Calculated properties

| crystal | space group | case | method | remark | result |
|---|---|---|---|---|---|
| ScFe | Pm-3m | - | PBEsol+SOC | - | magnetic moment 0.36 μB per atom |
| BaBi2S4 | Cmcm | - | PET-OMat-S (machine-learned potential) | - | formation energy -0.87 eV per atom |
| YScCu2Ge2 | P3m1 | - | r²SCAN | without LO-TO splitting | highest zone-center phonon 257 cm⁻¹ |
| GaAl2P2As | I-4m2 | +3% biaxial strain in the (001) plane | r2SCAN+D3(BJ) | - | calculated smallest direct gap 1.589 eV |